First-principles data

1. RhMnSrGe2 (I-4m2): DFT-r2SCAN average DOS within approximately ±0.2 eV of the Fermi level 0.436 states/eV per atom, spin polarisation in the vicinity of the Fermi level 31.62 %, maximum spin magnetic moment on a single atom 3.342 μB
2. Mo3Nb5 (P4/mmm), (110) facet, 6.8 Å film: DFT-PBEsol specific surface energy 2.77 J/m²
3. Cu2ZnSnS4 (copper zinc tin sulfide) (I-42m), lead-on-zinc substitution (Pb_Zn), 1 in 4: DFT-PBEsol energy of substitution 1.74 eV
4. SnLiAs (R-3m), (10-11) facet, 7.2 Å film: DFT (LDA) (remark: doubtful: it includes the strain energy of another functional's geometry) specific surface energy 0.55 J/m²
5. BaIn3Bi, (100) film, about 7 Å thick, with Pb for the outermost In: PBEsol+D3(BJ) (remark: doubtful) average DOS within approximately ±0.2 eV of the Fermi level 0.532 states/eV per atom
6. ZnNi4 (R-3m), (10-11) facet, 4.3 Å film: PBEsol+SOC average DOS within approximately ±0.2 eV of the Fermi level 1.673 states/eV per atom, maximum spin magnetic moment on a single atom 0.762 μB, magnitude of the largest atomic orbital magnetic moment 0.090 μB
7. Mo2S2SeTe (R3m), neutral tellurium-on-selenium antisite defect (Te_Se), 24-atom cell, from the pure elements: DFT (LDA) (remark: doubtful: it includes the strain energy of another functional's geometry) formation enthalpy 0.64 eV
8. TiVO3 (R-3), Cl substituting for O, 1 in 24: SCAN+rVV10 total magnetization of the cell 1 μB, maximum spin magnetic moment on a single atom 2.342 μB
9. Na2CS3 (sodium thiocarbonate) (C2/c): r2SCAN+D4 theoretical largest energy gap near the Fermi level 1.437 eV, theoretical HOMO-LUMO energy gap ΔE_HL 1.437 eV
10. Al3ZnPd4La2 (C222), barium-on-lanthanum substitution (Ba_La), 1 in 8: DFT-PBEsol energy of substitution 0.95 eV
11. SrMgPd2Ga (I-4m2), (100) surface, 8.4 Å film: DFT-HSE06 vacuum work function 3.55 eV
12. IrRuMgGe (F-43m), (110) facet, 8.5 Å film: MS1 average DOS within approximately ±0.2 eV of the Fermi level 0.656 states/eV per atom